gas-phase fragmentation of the CoBr(CO)<sub>3</sub>⁻ anion to Br⁻ and neutral Co(CO)<sub>3</sub>
functional: ωB97M-V//ωB97X-D3(BJ)
remark: not checked against measurements
dissociation energy at 0 K: 1.58 eV

formation of the TaO(NH<sub>2</sub>)<sub>2</sub>⁻ product ion from gas-phase TaO(NH<sub>2</sub>)<sub>3</sub>⁻ by NH<sub>2</sub> loss
functional: ωB97M-V//ωB97X-D3(BJ)
remark: not checked against measurements; the ion is at best metastable; a dipole-bound anion wouldn't show in this basis
dissociation energy at 0 K: 3.38 eV

loss of a neutral Y atom from gaseous YBr⁺ to give Br⁺
functional: ωB97M-V//ωB97X-D3(BJ)
remark: not checked against measurements; includes a large, rough spin-orbit shift; an atom's spin-orbit lowering may be too small
dissociation energy at 0 K: 9.59 eV

gas-phase dissociation Ta(CH2Ph)Cl4⁻ → TaCl4 + CH2Ph⁻
functional: ωB97M-V//ωB97X-D3(BJ)
remark: not checked against measurements
dissociation energy at 0 K: 3.48 eV

gas-phase dissociation Htriaz⁺ (rearranged) → (CH3)2CHNN + NHiPr⁺ (rearranged), parent molecule: 1,3-diisopropyltriazene
functional: ωB97M-V//ωB97X-D3(BJ)
remark: not checked against measurements; the ion is at best metastable
dissociation energy at 0 K: -0.67 eV

dissociation of gaseous PbH<sub>3</sub>⁺ into PbH<sub>2</sub> and H⁺
functional: ωB97M-V//ωB97X-D3(BJ)
remark: not checked against measurements
dissociation energy at 0 K: 7.41 eV

OH⁺ + Zr dissociation channel of gaseous Zr(OH)⁺
functional: ωB97M-V//ωB97X-D3(BJ)
remark: not checked against measurements; an atom's spin-orbit lowering may be too small
dissociation energy at 0 K: 11.95 eV

the gas-phase dissociation Si2Me6⁺ → SiMe3⁺ + SiMe3
functional: ωB97M-V//ωB97X-D3(BJ)
remark: not checked against measurements
dissociation energy at 0 K: 1.75 eV

gas-phase dissociation of the weakly bound complex NFCl⁻ into NF and Cl⁻
functional: ωB97M-V//ωB97X-D3(BJ)
remark: not checked against measurements; a ground state's spin is unsure
dissociation energy at 0 K: 0.12 eV

the gas-phase dissociation W(NtBu)2(NMe2)⁺ → W(NtBu)(NMe2)⁺ + NtBu
functional: ωB97M-V//ωB97X-D3(BJ)
remark: not checked against measurements; a ground state's spin is unsure; spin-contaminated
dissociation energy at 0 K: 5.26 eV

gas-phase dissociation MeN=CH2⁺ → CH3NCH + H⁺, parent molecule: N-methylmethanimine
functional: ωB97M-V//ωB97X-D3(BJ)
remark: not checked against measurements
dissociation energy at 0 K: 8.57 eV

dissociation of gaseous SiCl<sub>2</sub>BrI⁺ into SiClBrI and Cl⁺
functional: ωB97M-V//ωB97X-D3(BJ)
remark: not checked against measurements
dissociation energy at 0 K: 7.76 eV

gas-phase fragmentation of the PbOF⁻ anion to F⁻ and neutral PbO
functional: ωB97M-V//ωB97X-D3(BJ)
remark: not checked against measurements; unsure, as CCSD(T) disagrees
dissociation energy at 0 K: 2.36 eV

dissociation of gaseous GeHFCl<sub>2</sub>⁺ into GeHCl<sub>2</sub> and F⁺
functional: ωB97M-V//ωB97X-D3(BJ)
remark: not checked against measurements
dissociation energy at 0 K: 11.26 eV

gas-phase dissociation 4-CF3C6H4NH2⁺ → C7H4F3⁺ (SMILES FC(F)(F)c1cc[c]cc1) + NH2, parent molecule: 4-(trifluoromethyl)aniline
functional: ωB97M-V//ωB97X-D3(BJ)
remark: not checked against measurements
dissociation energy at 0 K: 5.09 eV

gas-phase dissociation 1,3-C4F6⁺ → CF2CFCFCF⁺ (rearranged) + F, parent molecule: hexafluoro-1,3-butadiene
functional: ωB97M-V//ωB97X-D3(BJ)
remark: not checked against measurements
dissociation energy at 0 K: 3.58 eV